1. tetragonal In2AsP in P-4m2: PBE+D3(BJ) (remark: doubtful) Hill-averaged Young's modulus 72.58 GPa
2. cubic IrPd3 in Pm-3m: PBE Hill-averaged Young's modulus 220.1 GPa, polycrystalline Poisson's ratio ν (Hill average) 0.326, polycrystalline longitudinal sound velocity 4.766 km s⁻¹, polycrystalline transverse sound velocity 2.421 km s⁻¹, Debye temperature from elastic constants 327.5 K